Calculated properties

crystal & symmetry & theory & result \\
\hline
CsCdBi & P4/nmm, no. 129 & DFT (r2SCAN) & density 6.391 g/cm³; mean distance to the nearest neighbour 3.331 Å; lattice constant a 5.095 Å; lattice constant c 9.096 Å; mean distance from the Bi site to its 4 nearest neighbours 3.068 Å \\
Li2TlAsSe4 & I-42m, no. 121 & hybrid DFT (HSE06) & density 4.876 g/cm³; mean distance to the nearest neighbour 2.525 Å; lattice constant a 6.949 Å; lattice constant c 8.590 Å; mean distance from the Se site to its first shell of neighbours 2.324 Å \\
Rb2SiSe3 & P-1, no. 2 & DFT (r2SCAN) & density 3.554 g/cm³; mean distance to the nearest neighbour 2.652 Å; lattice constant a 7.154 Å; lattice constant b 7.758 Å; lattice constant c 8.988 Å; mean distance from Rb to its 8 nearest neighbours 3.687 Å \\
chromium diselenide (CrSe2) & Pa-3, no. 205 & DFT (r2SCAN) & density 6.078 g/cm³; mean distance to the nearest neighbour 2.527 Å; lattice constant a 6.122 Å; mean distance from the Se site to its 4 nearest neighbours 2.591 Å \\